DFT results

[HSE] rhombohedral Sb2Te3 in R-3m, Li on Sb's site, with the pure elements as reservoirs (remark: an unsure finite-size correction; not checked against measurements): formation energy with Fermi level in mid gap = -1.81 eV, most stable charge with Fermi level in mid gap = -2 e, formation energy with Fermi level at valence band top (charge -2) = -1.34 eV
[r2SCAN+rVV10 with HSE06 band edges] AlGaSb2 in P-4m2, No. 115, Mn in an interstitial position (Mn(i)), ordered alloy, chemical potentials referenced to the elemental phases (remark: a lower state may be missing; not checked against measurements): formation energy with Fermi level in mid gap = 1.47 eV, most stable charge with Fermi level in mid gap = 1 e
[HSE] CdMg3Te4 in P-43m, No. 215, Mn substitutional on Mg (MnMg), ordered alloy, chemical potentials referenced to the elemental phases (remark: a hybrid suits this metal reservoir poorly; not checked against measurements): formation energy with Fermi level in mid gap = 0.08 eV, most stable charge with Fermi level in mid gap = 0.00 e, formation energy with Fermi level at valence band top (charge 0) = 0.08 eV
[r2SCAN with HSE06 band edges] ZrHfO4 in P21, No. 4, Pt substitutional on Hf (PtHf), ordered alloy, under the most favorable growth conditions for the defect, Δμ_Pt = 0 eV and Δμ_Hf = -9.21 eV relative to the elemental phases (remark: not checked against measurements): formation energy with Fermi level in mid gap = 1.46 eV
[rev-vdW-DF2 with HSE06 band edges] Zn4SeS3 in P-43m, No. 215, H substitutional on S (HS), ordered alloy, chemical potentials referenced to the elemental phases (remark: not checked against measurements): formation energy with Fermi level in mid gap = 3.00 eV, most stable charge with Fermi level in mid gap = 1 e
[r2SCAN with HSE06 band edges] TiZrPb2O6 in R3m, No. 160, Li substitutional on Zr (LiZr), atoms exchanged with reservoirs of the pure elements (remark: not checked against measurements): formation energy with Fermi level in mid gap = 5.21 eV, most stable charge with Fermi level in mid gap = -3 e
[r2SCAN with HSE06 band edges] Al7InN8 in Cm, No. 8, Nb substitutional on Al (NbAl), ordered alloy, Wyckoff 4b, NN: 4 N, d_avg = 1.90 Å, Δμ_i = 0 vs. pure elements (remark: not checked against measurements): formation energy with Fermi level in mid gap = 2.03 eV, most stable charge with Fermi level in mid gap = 2 e
[HSE] BiSbTe3 in P2/m, No. 10, Cr substitutional on Sb (CrSb), ordered alloy, chemical potentials referenced to the elemental phases (remark: an unsure finite-size correction; a hybrid suits this metal reservoir poorly; not checked against measurements): formation energy with Fermi level in mid gap = -0.71 eV, most stable charge with Fermi level in mid gap = 0.00 e, formation energy with Fermi level at valence band top (charge 0) = -0.71 eV, formation energy with Fermi level at valence band top (charge -1) = -0.32 eV
[r2SCAN+rVV10 with HSE06 band edges] Ge4SeS3 in P-1, No. 2, Pt substitutional on Ge (PtGe), ordered alloy phase, 2i site with 2 S and 1 Se in the first coordination shell, ⟨d⟩ = 2.48 Å, atoms exchanged with pure-element reservoirs (remark: not checked against measurements): formation energy with Fermi level in mid gap = 0.67 eV, most stable charge with Fermi level in mid gap = -2 e
[r2SCAN with HSE06 band edges] YAl3N4 in Cm, vanadium (V, which isn't a vacancy) on Y's site, an ordered alloy, with the pure elements as reservoirs (remark: not checked against measurements): formation energy with Fermi level in mid gap = -0.44 eV, most stable charge with Fermi level in mid gap = 1 e
[HSE] Al3InP4 in P-43m, No. 215, Nb substitutional on Al (NbAl), ordered alloy, chemical potentials referenced to the elemental phases (remark: a hybrid suits this metal reservoir poorly; not checked against measurements): formation energy with Fermi level in mid gap = 1.91 eV, most stable charge with Fermi level in mid gap = 0.00 e, formation energy with Fermi level at valence band top (charge +2) = 0.63 eV, formation energy with Fermi level at valence band top (charge +1) = 0.88 eV, formation energy with Fermi level at valence band top (charge 0) = 1.91 eV, formation energy with Fermi level at valence band top (charge -1) = 4.22 eV
[r2SCAN with HSE06 band edges] B-Nb2O5 in C2/c, No. 15, Cr in an interstitial position (Cr(i)), atoms exchanged with reservoirs of the pure elements (remark: a lower state may be missing; not checked against measurements): formation energy with Fermi level in mid gap = -4.93 eV, most stable charge with Fermi level in mid gap = 3 e
[r2SCAN with HSE06 band edges] Al8SbAs7 in F-43m, Sn on As's site, an ordered alloy, on the 24g site with 4 Al neighbours at a mean 2.47 Å, with the pure elements as reservoirs (remark: not checked against measurements): formation energy with Fermi level in mid gap = 2.54 eV, most stable charge with Fermi level in mid gap = 0.00 e
[HSE] zinc-blende AlP, Li in an interstitial position (Li(i)), atoms exchanged with reservoirs of the pure elements (remark: a lower state may be missing; not checked against measurements): formation energy with Fermi level in mid gap = -0.61 eV, most stable charge with Fermi level in mid gap = 1 e, formation energy with Fermi level at valence band top (charge +1) = -1.76 eV
[HSE] luzonite AlGa3As4, Zn substitutional on Ga (ZnGa), ordered alloy, chemical potentials referenced to the elemental phases (remark: not checked against measurements): formation energy with Fermi level in mid gap = 0.36 eV, most stable charge with Fermi level in mid gap = -1 e, formation energy with Fermi level at valence band top (charge -1) = 1.20 eV
[r2SCAN+rVV10 with HSE06 band edges] ZnMgSe2 in P-4m2, No. 115, P substitutional on Mg (PMg), ordered alloy, chemical potentials referenced to the elemental phases (remark: not checked against measurements): formation energy with Fermi level in mid gap = 4.69 eV, most stable charge with Fermi level in mid gap = 1 e